First-principles data

OFR2 gives NiAu₃ (I4/mmm) (remark: doubtful) a Fermi-surface average of vF of 5.384 10⁵ m/s.
AM05 gives NbAl (Fd3̄m) (remark: doubtful) a Fermi-surface average of vF of 3.939 10⁵ m/s.
PBEsol+SOC predicts that AuB (P4/nmm) (lattice fixed to that of IrB) (remark: doubtful) has a Fermi-surface average of vF of 5.759 10⁵ m/s.
mBEEF predicts that RuCu₃ (P6̄m2) (remark: doubtful) has a Fermi-surface average of vF of 4.740 10⁵ m/s.
DFT-HSE06 gives Re₃Ga (Fm3̄m) (lattice fixed to that of Mn₃Ga) (remark: doubtful) a Fermi-surface average of vF of 3.322 10⁵ m/s.
DFT-PBEsol gives ordered Hf₀.₅Ti₀.₅Ru (Fm3̄m) ((001) in-plane biaxial strain of +1.2%) (remark: doubtful) a Fermi-surface average of vF of 4.548 10⁵ m/s.
DFT-r2SCAN gives Ta₂WTi (Fm3̄m) (lattice fixed to that of Ta₂WRu) (remark: doubtful) a Fermi-surface average of vF of 4.960 10⁵ m/s.
DFT-r2SCAN predicts that B11 TiAg (P4/nmm) (remark: doubtful) has a Fermi-surface average of vF of 4.530 10⁵ m/s.
r²SCAN+SOC predicts that W₃Ti (Fm3̄m) has a Fermi-surface average of vF of 5.571 10⁵ m/s.
DFT-PBEsol predicts that Mg2ZnNi (P4/mmm) (remark: doubtful) has a Fermi-surface average of vF of 7.688 10⁵ m/s.
DFT-HSE06 gives TaHfMoRh (P4mm) (remark: doubtful) a Fermi-surface average of vF of 3.650 10⁵ m/s.
mBEEF predicts that Ag₂SbTe (P6̄m2) (remark: doubtful) has a Fermi-surface average of vF of 8.209 10⁵ m/s.
DFT (LDA) predicts that CaCd₂In (Fm3̄m) (remark: doubtful) has a Fermi-surface average of vF of 10.25 10⁵ m/s.
SG4 predicts that Ag₂CuSn (Amm2) (remark: doubtful) has a Fermi-surface average of vF of 10.27 10⁵ m/s.
DFT-HSE06 gives TiNbGaAl (Pmmm) a Fermi-surface average of vF of 6.476 10⁵ m/s, a GH of 73.58 GPa, an E_Hill of 188.5 GPa, a Poisson's ratio (Voigt–Reuss–Hill average) of 0.281, an isotropic aggregate VP of 6.259 km s⁻¹ and a shear sound speed (polycrystalline) of 3.454 km s⁻¹.
AM05 gives TiZnIn₂ (P4/mmm) (lattice fixed to that of ScZnIn₂) (remark: doubtful) a Fermi-surface average of vF of 5.160 10⁵ m/s.
DFT-PBEsol gives CdZn₂Ga (P4/mmm) (remark: doubtful) a Fermi-surface average of vF of 11.54 10⁵ m/s.
MS-B86bl predicts that AgGa₂Ge (P4/mmm) (lattice fixed to that of MgGa₂Ge) (remark: doubtful) has a Fermi-surface average of vF of 11.32 10⁵ m/s.
DFT-PBEsol gives VAu (P4/nmm) (remark: doubtful) a Fermi-surface average of vF of 2.361 10⁵ m/s.
DFT-HSE06 gives ZrS (P4/nmm) (+1.6% biaxial strain in the (110) plane) (remark: doubtful) a Fermi-surface average of vF of 5.110 10⁵ m/s.
BLYP gives BaLa (P-6m2) (remark: doubtful) a Fermi-surface average of vF of 2.061 10⁵ m/s.
DFT-HSE06 predicts that BaSrCuZn (R3m) (remark: doubtful) has a Fermi-surface average of vF of 4.773 10⁵ m/s.
vdW-DF2 predicts that Pd₂PtSn (P4/mmm) ((001) in-plane biaxial strain of -1.5%) has a Fermi-surface average of vF of 2.046 10⁵ m/s, a strain-induced change in total energy of 3.995 meV/atom and an avg. in-plane stress (+ = tension) of -2.384 GPa.
WC predicts that ordered Ba₀.₅Ca₀.₅ (Fd3̄m) (lattice fixed to that of BaSr) (remark: doubtful) has a Fermi-surface average of vF of 2.066 10⁵ m/s.
MS-PBEl gives InZn2Sn (Fm-3m) (remark: doubtful) a Fermi-surface average of vF of 10.38 10⁵ m/s.
DFT-r2SCAN predicts that ZrZnSb₂ (Amm2) (lattice fixed to that of ZrAlSb₂) (remark: doubtful) has a Fermi-surface average of vF of 5.288 10⁵ m/s.
DFT-PBEsol gives CuZn₂Si (Pmm2) (lattice fixed to that of CuZn₂Al) (remark: doubtful) a Fermi-surface average of vF of 8.522 10⁵ m/s.
DFT-HSE06 gives Ca₂PtPd (Fm3̄m) (remark: doubtful) a Fermi-surface average of vF of 6.587 10⁵ m/s.
DFT-HSE06 predicts that InBi (P4/nmm) ((001) in-plane biaxial strain of +0.8%) has a Fermi-surface average of vF of 7.244 10⁵ m/s, a strain-induced change in total energy of 0.578 meV/atom and an avg. in-plane stress (+ = tension) of 0.472 GPa.
optB88-vdW predicts that AgSn (Cmcm) (remark: doubtful) has a Fermi-surface average of vF of 9.542 10⁵ m/s.
DFT-r2SCAN predicts that HfAgGa₂ (P4/mmm) (remark: doubtful) has a Fermi-surface average of vF of 7.572 10⁵ m/s.
DFT-PBEsol predicts that NiAs-type VP (P63/mmc) (started as NiAs type) (remark: doubtful) has a Fermi-surface average of vF of 2.525 10⁵ m/s, a free-carrier plasma energy averaged over all directions of 3.205 eV and an intraband plasma frequency ωp (E ∥ c) of 3.690 eV.